VNi₉Sn₂ (space group P4/mmm); DFT-r2SCAN (remark: metallic, and in good metals electrons carry most of the heat); Pugh ratio (K/G) 2.20; longitudinal sound velocity vL 5.85 km/s; shear wave velocity 3.11 km/s; average sound velocity 3.48 km/s; Debye temp. 453 K; κ_min 1.3 W/m-K
YbPd2Si2 (space group I4/mmm); DFT-r2SCAN (remark: metallic, and in good metals electrons carry most of the heat); Pugh ratio (K/G) 2.62; longitudinal sound velocity vL 4.68 km/s; shear wave velocity 2.35 km/s; average sound velocity 2.64 km/s; Debye temp. 306 K; κ_min 0.79 W/m-K
Ti3Pd2Zn (space group P4mm); DFT-r2SCAN (remark: metallic, and in good metals electrons carry most of the heat); Pugh ratio (K/G) 3.11; longitudinal sound velocity vL 5.26 km/s; shear wave velocity 2.50 km/s; average sound velocity 2.81 km/s; Debye temp. 335 K; κ_min 0.92 W/m-K
MgAu₂Zn₂Ga₂ (space group C2/m); DFT-r2SCAN (remark: metallic, and in good metals electrons carry most of the heat); Pugh ratio (K/G) 4.27; longitudinal sound velocity vL 3.50 km/s; shear wave velocity 1.48 km/s; average sound velocity 1.67 km/s; Debye temp. 193 K; κ_min 0.54 W/m-K
HfGa₂Al (space group P4/mmm); DFT-r2SCAN (remark: metallic, and in good metals electrons carry most of the heat); Pugh ratio (K/G) 2.57; longitudinal sound velocity vL 4.38 km/s; shear wave velocity 2.22 km/s; average sound velocity 2.48 km/s; Debye temp. 289 K; κ_min 0.75 W/m-K
Sc₂Mn₂Ge₂C (space group I4/mmm); DFT-r2SCAN (remark: metallic, and in good metals electrons carry most of the heat); Pugh ratio (K/G) 1.45; longitudinal sound velocity vL 5.88 km/s; shear wave velocity 3.53 km/s; average sound velocity 3.90 km/s; Debye temp. 464 K; κ_min 1.1 W/m-K
LiTl (space group Pm-3m); DFT-r2SCAN (remark: metallic, and in good metals electrons carry most of the heat); Pugh ratio (K/G) 1.83; longitudinal sound velocity vL 2.55 km/s; shear wave velocity 1.43 km/s; average sound velocity 1.60 km/s; Debye temp. 174 K; κ_min 0.40 W/m-K
HfNi₂Pd (space group P4/mmm); DFT-r2SCAN (remark: metallic, and in good metals electrons carry most of the heat); Pugh ratio (K/G) 2.21; longitudinal sound velocity vL 5.09 km/s; shear wave velocity 2.71 km/s; average sound velocity 3.02 km/s; Debye temp. 376 K; κ_min 1.0 W/m-K